Calculated properties

| Compound | Symmetry | System | Theory | Remark | Result | experiment |
|---|---|---|---|---|---|---|
| Zn2CdMg2O5 | R-3m | - | HSEsol | - | computed widest gap near the Fermi level 3.126 eV; computed gap between filled and empty levels 3.126 eV | - |
| Sr2SnS3Se | Ama2 | neutral H interstitial, 28-atom cell | HSE06 | - | computed widest gap near the Fermi level 1.434 eV; computed gap between filled and empty levels 0.918 eV; net spin moment of the cell 1 μB; largest spin moment on one atom 0.190 μB | - |
| K3Cu3P2 | R-3m | - | HSE06 | - | computed widest gap near the Fermi level 2.107 eV; computed gap between filled and empty levels 2.107 eV | - |
| SnCdCu2STe3 | Cm | - | HSE06 | doubtful | computed widest gap near the Fermi level 0.769 eV | - |
| wolframite-type InVO4 | P2/c | Er substituting for In, 1 in 4 | GGA-PBEsol | - | computed widest gap near the Fermi level 0.718 eV; computed gap between filled and empty levels 0.718 eV | - |
| 3C-SiC | F-43m | - | r²SCAN+SOC | - | computed widest gap near the Fermi level 1.720 eV; computed gap between filled and empty levels 1.720 eV | band gap = 2.3 eV (3C, indirect) |
| 4H-zinc monosulfide | - | point defect Sb_S (site 2 of 2), sublattice concentration 1/16 | DD-r²SCANH | doubtful | computed widest gap near the Fermi level 1.938 eV; net spin moment of the cell 0.000 μB; largest spin moment on one atom 0.000 μB | undoped ZnS (4H, P63mc): band gap = 3.85 eV |
| glaserite-type Ru2NaRb3O8 | - | point defect F_O (2-fold site), sublattice concentration 1/24 | RS-DDH | doubtful | computed widest gap near the Fermi level 3.546 eV; computed gap between filled and empty levels 3.546 eV | - |